DFT results

| formula | system | functional | remark | estimated outward kinetic energy Ek retained by the ruthenium atom after ejection by a recoil of 7.863 eV [eV] | estimated outward kinetic energy Ek retained by the ruthenium atom after ejection by a recoil of 8.295 eV [eV] | estimated outward kinetic energy Ek retained by the ruthenium atom after ejection by a recoil of 10.47 eV [eV] |
|---|---|---|---|---|---|---|
| (110) face of RuAl with no adsorbed species | recoil ejection of Ru from the surface, kick along the outward normal to the Ru atom, which has 4 Ru-Ru and 6 Ru-Al bonds to the surface and is outermost, 1.00 nm² cell at 0 K | r2SCAN molecular dynamics | not checked against measurements | 0.12 | 0.53 | 2.68 |